Computed values

We ran GGA-PBEsol on LaY2LuO6 (space group P3m1) (remark: doubtful) and found that its electron effective mass is 1.52 m_0. We ran LDA on SnC (space group P63mc) (+1% biaxial strain in the (0001) plane) and found that its theoretical band gap is 1.03 eV.